Computed values

Q: What does DFT-r2SCAN give for Ag3Cu2NiBi2 (R3m) (in the Ag3Cu2NiSn2 lattice)?
A: The ⟨dNN⟩ is 2.674 Å and the Bi-site bond distance averaged over the first neighbor shell is 2.912 Å.